Simulation summary

[PBEsol] tetragonal VIr: C13 = 235.1 GPa, C33 = 441.6 GPa, C44 = 165.8 GPa, polycrystalline Poisson's ratio ν (Hill average) = 0.307, speed of sound (longitudinal, polycrystalline) = 5.664 km/s, v_t (polycrystal) = 2.991 km/s